First-principles data

## Al2Ti2GeO9 (R-3c)
r2SCAN results
calculated band gap: 2.86 eV

## (100) AsCd2I surface (I-42d)
r2SCAN+rVV10 results
surface energy: 0.42 J/m2

## In2TeS5 (Pnma)
r2SCAN+rVV10 results
volume: 23.9 Å³/atom

## In2SnSe3 (P3m1)
r2SCAN+rVV10 with independent particles and HSE06's gap results
spread of the onset of absorption between polarisations: 0.94 eV
electronic permittivity by independent particles: 8.82
limiting solar efficiency of a film 500 nm thick: 23.4 %
absorption coefficient at 589 nm: 5.07 per μm

## (10-12) BiInSn surface (P6_3/mmc)
r2SCAN+rVV10 results
surface energy: 0.49 J/m2

## BrGaTe (Pmn2_1)
HSE06+D3 results
energy of formation: -0.63 eV/atom

## Hf2LiS4 (Fd-3m)
r2SCAN, from the Fermi surface results
mean plasma frequency: 2.81 eV

## Rb2AuH (Fm-3m)
r2SCAN results
energy of formation: -0.18 eV/atom

## B4C3ScZr4 (P3m1)
r2SCAN results
energy of formation: -0.94 eV/atom

## CdZnCl4 (P-42m)
HSE06+D3 results
energy of formation: -1.28 eV/atom

## Se2S (P2/c), temperature: 600, bands: hse06, carriers: holes, doping: 19
strained cells' levels (r2SCAN, without spin-orbit coupling) results
holes' deformation potential: 1.2 eV

## ordered SnAs0.5P0.5 (R3m)
HSE06 results
energy of formation: 0.00 eV/atom

## Ba3Hg3Sb4 (I-43d)
r2SCAN results
density: 7.67 g/cm³
energy above competing phases: 36 meV/atom
cohesive energy: 2.53 eV/atom

## (110) AgAs3Si2 surface (Cmc2_1)
r2SCAN+rVV10 results
surface energy: 0.64 J/m2

## Hf3MgS6 (I4_1/amd)
r2SCAN+rVV10 results
energy of formation: -1.73 eV/atom

## As4Ga2SiZn (I-42m)
r2SCAN results
energy of formation: -0.36 eV/atom